Calculated properties

## zinc-blende GaP, Mn interstitial
r²SCAN results
r_min(Mn–P), charge state q = +2: 2.39 Å
r_min(Mn–P), charge state q = +1: 2.33 Å
r_min(Mn–P), charge state q = 0: 2.30 Å

## InAlP₂ in #115, Mn interstitial
HSE results
r_min(Mn–P), charge state q = +2: 2.42 Å
r_min(Mn–P), charge state q = +1: 2.42 Å
r_min(Mn–P), charge state q = 0: 2.31 Å